DFT results

Q: What does DFT-HSE06 give for a Se-on-In antisite in rhombohedral In1 Sc1 Se2 in R3m?
A: The transition level ε(0/-) measured from the VBM is 0.00 eV and the transition level ε(0/-) measured down from the CBM is 0.40 eV.

Q: What does DFT-r2SCAN give for a Ta substitutional on Zr in monoclinic ZrO2?
A: The transition level ε(+/0) measured from the VBM is 3.87 eV.

Q: What does DFT-HSE06 give for a Li substitutional on Ca in monoclinic Ca6 K2 O15 Si4 in P2/c (site 2e at 0 0.7 0.25) (remark: further charges may be stable)?
A: The transition level ε(0/-) measured from the VBM is 0.66 eV and the transition level ε(0/-) measured down from the CBM is 6.00 eV.

Q: What does DFT-HSE06 give for P vacancy in MgSnP2 in I-42d?
A: The transition level ε(3+/+) measured from the VBM is 0.01 eV, the transition level ε(3+/+) measured down from the CBM is 2.08 eV, the transition level ε(+/0) measured from the VBM is 0.91 eV, the transition level ε(+/0) measured down from the CBM is 1.19 eV, the transition level ε(0/-) measured from the VBM is 1.23 eV and the transition level ε(0/-) measured down from the CBM is 0.87 eV.

Q: What does DFT-HSE06 give for a Sb substitutional on Te in hexagonal Ba3 O9 Te2 in P63/mmc (remark: further charges may be stable)?
A: The transition level ε(+/0) measured from the VBM is 0.48 eV, the transition level ε(+/0) measured down from the CBM is 4.01 eV, the transition level ε(0/-) measured from the VBM is 0.90 eV and the transition level ε(0/-) measured down from the CBM is 3.59 eV.

Q: What does r2SCAN+rVV10 with HSE06 band edges give for a Ni substitutional on Zn in cubic ordered Cd0.875Zn0.125Te in F-43m?
A: The transition level ε(+/0) measured from the VBM is 0.06 eV, the transition level ε(+/0) measured down from the CBM is 1.55 eV, the transition level ε(0/-) measured from the VBM is 1.12 eV and the transition level ε(0/-) measured down from the CBM is 0.48 eV.

Task: estimate the DD-RSH-CAM result for a Cl substitutional on O in cristobalite-like BPO4.
Answer: transition level ε(+/-) measured from the VBM 7.55 eV and transition level ε(+/-) measured down from the CBM 4.87 eV

Task: estimate the r2SCAN+rVV10 with HSE06 band edges result for an O substitutional on P in monoclinic Ba1 P3 in C2/m (site 8j at 0.08 0.27 0.71) (remark: further charges may be stable).
Answer: transition level ε(+/-) measured from the VBM 0.74 eV and transition level ε(+/-) measured down from the CBM 0.43 eV

Task: estimate the DD-RSH-CAM result for a native Mg interstitial in beta-MgMoO4 in C2/m.
Answer: transition level ε(2+/+) measured from the VBM 4.35 eV and transition level ε(2+/+) measured down from the CBM 2.84 eV

Q: What does PBE0 give for a Li substitutional on Mg paired with a Li substitutional on Mg in Mg1 O1?
A: The transition level ε(0/-) measured from the VBM is 0.97 eV and the transition level ε(-/2-) measured from the VBM is 1.40 eV.

Task: estimate the PBE0 result for a Ga substitutional on Ge paired with a Ga substitutional on Ge in rutile GeO2.
Answer: transition level ε(0/-) measured from the VBM 0.68 eV and transition level ε(-/2-) measured from the VBM 1.18 eV

Q: What does r2SCAN+rVV10 with HSE06 band edges give for a Sn substitutional on In in cubic ordered In0.75Al0.25As in P-43m (remark: further charges may be stable)?
A: The transition level ε(+/0) measured from the VBM is 1.03 eV and the transition level ε(+/0) measured down from the CBM is 0.01 eV.

Q: What does r2SCAN with HSE06 band edges give for a P-site vacancy in monoclinic La1 P3 Si1 in P21/c (site 4e at 0.32 0.71 0.74) (remark: further charges may be stable)?
A: The transition level ε(+/0) measured from the VBM is 1.25 eV and the transition level ε(+/0) measured down from the CBM is 0.02 eV.

Q: What does DFT-r2SCAN give for a La substitutional on Zr paired with a Ti substitutional on Hf in monoclinic ordered Hf0.5Zr0.5O2 in Pc (an ordered alloy)?
A: The transition level ε(0/-) measured from the VBM is 0.27 eV, the transition level ε(-/2-) measured from the VBM is 3.47 eV and the transition level ε(2-/3-) measured from the VBM is 4.42 eV.

Q: What does DFT-HSE06 give for a C substitutional on O in α-ZnP2O6 in C2/c (site 8f at 0.15 0.26 0.19)?
A: The transition level ε(4+/2+) measured from the VBM is 1.49 eV, the transition level ε(4+/2+) measured down from the CBM is 5.59 eV, the transition level ε(2+/+) measured from the VBM is 2.03 eV, the transition level ε(2+/+) measured down from the CBM is 5.05 eV, the transition level ε(-/2-) measured from the VBM is 3.89 eV and the transition level ε(-/2-) measured down from the CBM is 3.19 eV.

Q: What does DFT-HSE06 give for a N substitutional on Te in orthorhombic Ag2 Ge1 S2 Te1 in Imm2?
A: The transition level ε(0/-) measured from the VBM is 0.04 eV and the transition level ε(0/-) measured down from the CBM is 0.95 eV.

Task: estimate the DD-RSH-CAM result for Si vacancy in Ga2SiSe in I-42d (remark: further charges may be stable).
Answer: transition level ε(2+/0) measured from the VBM 0.53 eV, transition level ε(2+/0) measured down from the CBM 1.30 eV, transition level ε(0/-) measured from the VBM 0.67 eV, transition level ε(0/-) measured down from the CBM 1.15 eV, transition level ε(-/2-) measured from the VBM 0.85 eV and transition level ε(-/2-) measured down from the CBM 0.98 eV

Task: estimate the DFT-HSE06 result for a Si-on-P antisite in orthorhombic Mg1 P2 Si1 in Pna21 (site 4a at 0.1 0.15 0.4).
Answer: transition level ε(+/0) measured from the VBM 0.52 eV, transition level ε(+/0) measured down from the CBM 2.02 eV, transition level ε(0/-) measured from the VBM 1.13 eV and transition level ε(0/-) measured down from the CBM 1.41 eV

Task: estimate the r2SCAN with HSE06 band edges result for an O-site vacancy in orthorhombic O20 Sn7 Ti3 in Cmmm (site 8o at 0.2 0 0.3) (remark: further charges may be stable).
Answer: transition level ε(2+/0) measured from the VBM 2.34 eV and transition level ε(2+/0) measured down from the CBM 1.36 eV

Task: estimate the r2SCAN with HSE06 band edges result for a Na substitutional on Dy in cubic Dy2 O3 in Ia-3 (site 8a at 0 0 0) (remark: further charges may be stable; 4f levels left out).
Answer: transition level ε(-/2-) measured from the VBM 1.48 eV and transition level ε(-/2-) measured down from the CBM 4.01 eV

Q: What does DFT-HSE06 give for a Mg substitutional on Ac in monoclinic Ac2 Bi1 Rb3 S6 in C2/m?
A: The transition level ε(+/-) measured from the VBM is 1.03 eV and the transition level ε(+/-) measured down from the CBM is 2.72 eV.

Q: What does DD-RSH-CAM give for a Si substitutional on B in orthorhombic B2 Cs1 O6 Ta1 in Pmn21?
A: The transition level ε(+/0) measured from the VBM is 4.53 eV, the transition level ε(+/0) measured down from the CBM is 2.49 eV, the transition level ε(0/-) measured from the VBM is 5.04 eV and the transition level ε(0/-) measured down from the CBM is 1.98 eV.

Task: estimate the r2SCAN with HSE06 band edges result for a C-on-Al antisite in hexagonal Al5 C3 N1 in P63mc (site 2b at 1/3 2/3 0.08) (remark: further charges may be stable).
Answer: transition level ε(+/0) measured from the VBM 1.60 eV and transition level ε(+/0) measured down from the CBM 0.02 eV

Task: estimate the DFT-r2SCAN result for an Al substitutional on Si paired with a Ti substitutional on Si in beta-Si3N4.
Answer: transition level ε(-/2-) measured from the VBM 3.89 eV